Computed values

Calculations on Sc$_{6}$MgIr$_{5}$ (Immm, No. 71) with r2SCAN yield a K$_{0}$ of 151 GPa.

With r2SCAN, we obtain for Sr$_{7}$HfN$_{6}$ (Pbcn, No. 60) a K$_{0}$ of 54 GPa.

Calculations on Sr3Al2O6 (R32) with r2SCAN yield a K$_{0}$ of 78 GPa.

Calculations on WSb$_{7}$Te$_{16}$F$_{48}$ (P1, No. 1) with r²SCAN+rVV10 yield a K$_{0}$ of 20 GPa.

With r2SCAN, we obtain for ScZr$_{2}$Ni (Cmcm, No. 63) a K$_{0}$ of 89 GPa.

Calculations on GdThTe$_{6}$ (Amm2, No. 38) with r2SCAN yield a K$_{0}$ of 34 GPa.

Calculations on Fe$_{2}$Zn$_{3}$ (I4/mmm, No. 139) with r2SCAN yield a K$_{0}$ of 124 GPa.

Calculations on Ca$_{11}$Sn(O$_{2}$)$_{6}$F$_{12}$ (P1, No. 1) with r2SCAN yield a K$_{0}$ of 89 GPa.

With LDA, we obtain for CaZrN2 (R-3m) a K$_{0}$ of 188 GPa.

Calculations on Ca16LaMo15O48 (P1) with r²SCAN+U yield a K$_{0}$ of 171 GPa.

Calculations on Y2ZrO5 (Pnma) with r2SCAN yield a K$_{0}$ of 126 GPa.

With r2SCAN, we obtain for La$_{2}$Sn$_{3}$ (P-1, No. 2) a K$_{0}$ of 55 GPa.